Computed values

ZrPtSi [P-62m] by SevenNet-l3i5 (machine-learned potential) → shear modulus (Hill average) 61.76 GPa, Young's modulus (Hill average) 166.8 GPa, elastic constant C11 267.2 GPa, elastic constant C12 148.0 GPa, elastic constant C13 148.6 GPa, elastic constant C33 244.6 GPa
ordered Mo3Sn0.5Si0.5 [P4/mmm] by PET-MAD-S 1.6 (machine-learned potential) → shear modulus (Hill average) 62.89 GPa, Young's modulus (Hill average) 171.3 GPa, elastic constant C11 284.3 GPa, elastic constant C12 170.8 GPa, elastic constant C13 163.3 GPa, elastic constant C33 296.6 GPa
SrGeH6 [R-3m] by PET-MAD-S 1.6 (machine-learned potential) → shear modulus (Hill average) 19.92 GPa, Young's modulus (Hill average) 50.95 GPa, elastic constant C11 71.78 GPa, elastic constant C12 20.01 GPa, elastic constant C13 11.27 GPa, elastic constant C33 123.4 GPa
chalcopyrite TlCuTe2 by SevenNet-0 (machine-learned potential) → shear modulus (Hill average) 9.11 GPa, Young's modulus (Hill average) 25.66 GPa, elastic constant C11 56.90 GPa, elastic constant C12 44.75 GPa, elastic constant C13 42.18 GPa, elastic constant C33 51.61 GPa
InRhFeHf [F-43m], at the lattice parameters of HfFeRhAl by MACE-MPA-0 (machine-learned potential) → shear modulus (Hill average) 104.0 GPa, Young's modulus (Hill average) 278.9 GPa, elastic constant C11 381.1 GPa, elastic constant C12 245.9 GPa, elastic constant C44 138.9 GPa, Poisson's ratio (Hill average) 0.340
AlSe2 [P1], at the lattice parameters of GaSe2 by DFT (PBEsol) (remark: doubtful: this method may have relaxed the cell to another structure than the given one) → shear modulus (Hill average) 18.53 GPa, Young's modulus (Hill average) 45.00 GPa
Ni4Ti2HfSb4 [Ama2] by PET-OMat-S (machine-learned potential) → shear modulus (Hill average) 55.10 GPa, Young's modulus (Hill average) 141.0 GPa, Poisson's ratio (Hill average) 0.279, longitudinal speed of sound in a polycrystal 4.780 km/s, transverse speed of sound in a polycrystal 2.646 km/s, elastic Debye temperature 328.3 K
Pb2LiRbS3 [Cm] by PET-MAD-S 1.6 (machine-learned potential) (remark: doubtful: it relaxed to a cell whose proportions differ from the given one's by over 8%) → shear modulus (Hill average) 9.49 GPa, Young's modulus (Hill average) 23.15 GPa, Poisson's ratio (Hill average) 0.219, longitudinal speed of sound in a polycrystal 2.366 km/s, transverse speed of sound in a polycrystal 1.419 km/s, elastic Debye temperature 149.8 K
PbPd7 [Fm-3m] by EAM (force field) → shear modulus (Hill average) 22.02 GPa, Young's modulus (Hill average) 62.78 GPa, elastic constant C11 152.7 GPa, elastic constant C12 134.1 GPa, elastic constant C44 38.70 GPa, Poisson's ratio (Hill average) 0.425
RhFeCaP2 [C2] by PET-OMat-S (machine-learned potential) → shear modulus (Hill average) 69.53 GPa, Young's modulus (Hill average) 164.3 GPa, highest zone-centre vibration of the computed cell 401.7 cm⁻¹, energy relative to the I-4m2 order -32.83 meV/atom, Poisson's ratio (Hill average) 0.181, longitudinal speed of sound in a polycrystal 5.617 km/s
Ti2PtPd [Pm] by MACE-MPA-0 (machine-learned potential) (remark: doubtful) → shear modulus (Hill average) 39.84 GPa, Young's modulus (Hill average) 110.7 GPa, Poisson's ratio (Hill average) 0.390, longitudinal speed of sound in a polycrystal 4.568 km/s, transverse speed of sound in a polycrystal 1.941 km/s, elastic Debye temperature 261.5 K
BiSn2TeSe3 [C2] by SevenNet-0 (machine-learned potential) → shear modulus (Hill average) 7.08 GPa, Young's modulus (Hill average) 18.29 GPa, Poisson's ratio (Hill average) 0.292, longitudinal speed of sound in a polycrystal 2.000 km/s, transverse speed of sound in a polycrystal 1.085 km/s, elastic Debye temperature 113.5 K
AgTiPt6 [P4/mmm] by PET-MAD-S 1.6 (machine-learned potential) → shear modulus (Hill average) 71.65 GPa, Young's modulus (Hill average) 190.9 GPa, elastic constant C11 265.3 GPa, elastic constant C12 151.8 GPa, elastic constant C13 150.0 GPa, elastic constant C33 273.9 GPa
MnFeBaP2 [I-4m2] by MACE-MPA-0 (machine-learned potential) → shear modulus (Hill average) 47.51 GPa, Young's modulus (Hill average) 120.3 GPa, highest zone-centre vibration of the computed cell 333.9 cm⁻¹, Poisson's ratio (Hill average) 0.266, longitudinal speed of sound in a polycrystal 5.148 km/s, transverse speed of sound in a polycrystal 2.906 km/s
Ba2SrAs2 [P-3m1] by DFT (PBEsol) → shear modulus (Hill average) 13.58 GPa, Young's modulus (Hill average) 35.96 GPa, elastic constant C11 54.95 GPa, elastic constant C12 30.92 GPa, elastic constant C13 22.48 GPa
TaTiPt10 [C2/m] by SevenNet-l3i5 (machine-learned potential) → shear modulus (Hill average) 60.70 GPa, Young's modulus (Hill average) 167.8 GPa, Poisson's ratio (Hill average) 0.382, longitudinal speed of sound in a polycrystal 4.069 km/s, transverse speed of sound in a polycrystal 1.778 km/s, elastic Debye temperature 238.7 K
V2Li2Se3S [P3m1], at the lattice parameters of Li2Nb2Se3S by PET-OMAD-S (machine-learned potential) → shear modulus (Hill average) 38.60 GPa, Young's modulus (Hill average) 92.63 GPa, elastic constant C11 125.5 GPa, elastic constant C12 31.37 GPa, elastic constant C13 17.36 GPa, elastic constant C33 89.04 GPa
MgCu2-type W2Zr by PET-OMAD-S (machine-learned potential) → shear modulus (Hill average) 72.58 GPa, Young's modulus (Hill average) 195.1 GPa, elastic constant C11 292.1 GPa, elastic constant C12 167.2 GPa, elastic constant C44 80.25 GPa, Poisson's ratio (Hill average) 0.344
HgAsSb [P3m1] by DFT (r2SCAN) (remark: doubtful: it relaxed to a cell whose proportions differ from the given one's by over 8%) → shear modulus (Hill average) 10.58 GPa, Young's modulus (Hill average) 27.20 GPa, elastic constant C11 67.08 GPa, elastic constant C12 13.41 GPa, elastic constant C13 17.16 GPa, elastic constant C33 15.29 GPa
TaW6Co [P4/mmm] by SevenNet-0 (machine-learned potential) → shear modulus (Hill average) 38.24 GPa, Young's modulus (Hill average) 109.8 GPa, elastic constant C11 346.3 GPa, elastic constant C12 251.6 GPa, elastic constant C13 263.9 GPa, elastic constant C33 314.5 GPa
PdMo5TiTa [Immm] by PET-OMat-S (machine-learned potential) → shear modulus (Hill average) 68.99 GPa, Young's modulus (Hill average) 186.6 GPa, Poisson's ratio (Hill average) 0.352, longitudinal speed of sound in a polycrystal 5.342 km/s, transverse speed of sound in a polycrystal 2.553 km/s, elastic Debye temperature 339.4 K
In4HgS3 [P2/c] by PET-MAD-S 1.6 (machine-learned potential) → shear modulus (Hill average) 16.27 GPa, Young's modulus (Hill average) 43.30 GPa, Poisson's ratio (Hill average) 0.331, longitudinal speed of sound in a polycrystal 3.115 km/s, transverse speed of sound in a polycrystal 1.567 km/s, elastic Debye temperature 182.2 K
YbTlBr3 [Pm-3m], at the lattice parameters of CsYbBr3 by MACE-MPA-0 (machine-learned potential) → shear modulus (Hill average) 8.82 GPa, Young's modulus (Hill average) 22.93 GPa, elastic constant C11 43.46 GPa, elastic constant C12 6.85 GPa, elastic constant C44 5.15 GPa, Poisson's ratio (Hill average) 0.299
Cs6O2ClBr [Cmmm], at the lattice parameters of Rb6O2ClBr by DFT (r2SCAN) → shear modulus (Hill average) 7.44 GPa, Young's modulus (Hill average) 20.85 GPa, Poisson's ratio (Hill average) 0.402, longitudinal speed of sound in a polycrystal 3.040 km/s, transverse speed of sound in a polycrystal 1.232 km/s
Sn3Na2GeTe6 [C2/m] by PET-OMAD-S (machine-learned potential) → shear modulus (Hill average) 17.83 GPa, Young's modulus (Hill average) 45.89 GPa, Poisson's ratio (Hill average) 0.287, longitudinal speed of sound in a polycrystal 3.177 km/s, transverse speed of sound in a polycrystal 1.737 km/s, elastic Debye temperature 187.6 K
Ba2In2O5 [P21/c] by SevenNet-l3i5 (machine-learned potential) → shear modulus (Hill average) 10.92 GPa, Young's modulus (Hill average) 30.47 GPa, Poisson's ratio (Hill average) 0.395, longitudinal speed of sound in a polycrystal 3.719 km/s, transverse speed of sound in a polycrystal 1.551 km/s, elastic Debye temperature 181.8 K
V2TiBaO8 [P-3m1] by WC → shear modulus (Hill average) 32.00 GPa, Young's modulus (Hill average) 85.22 GPa, elastic constant C11 152.0 GPa, elastic constant C12 85.11 GPa, elastic constant C13 47.16 GPa
In2NaAgTe4 [I-42m] by PET-OMat-S+D3(BJ) (machine-learned potential) → shear modulus (Hill average) 7.53 GPa, Young's modulus (Hill average) 20.96 GPa, elastic constant C11 37.87 GPa, elastic constant C12 29.95 GPa, elastic constant C13 28.10 GPa, elastic constant C33 44.23 GPa
cesium hydride [Fm-3m], at the lattice parameters of RbH by PET-OMat-S (machine-learned potential) → shear modulus (Hill average) 8.53 GPa, Young's modulus (Hill average) 22.07 GPa, elastic constant C11 43.69 GPa, elastic constant C12 4.84 GPa, elastic constant C44 4.55 GPa, Poisson's ratio (Hill average) 0.293
Sn2In3RhLa3 [P-62m] by PET-MAD-S 1.6 (machine-learned potential) → shear modulus (Hill average) 26.95 GPa, Young's modulus (Hill average) 69.31 GPa, elastic constant C11 82.88 GPa, elastic constant C12 38.24 GPa, elastic constant C13 39.39 GPa, elastic constant C33 86.02 GPa
In2GaBP4 [I-42m] by DFT (r2SCAN) → shear modulus (Hill average) 52.02 GPa, Young's modulus (Hill average) 130.4 GPa, elastic constant C11 132.4 GPa, elastic constant C12 61.29 GPa, elastic constant C13 64.45 GPa
ScLu2O2 [I4/mmm], at the lattice parameters of Lu2BiO2 by DFT (PBEsol) (remark: doubtful: a control may not isolate what it is meant to, or may not be quite as described) → shear modulus (Hill average) 28.82 GPa, Young's modulus (Hill average) 73.02 GPa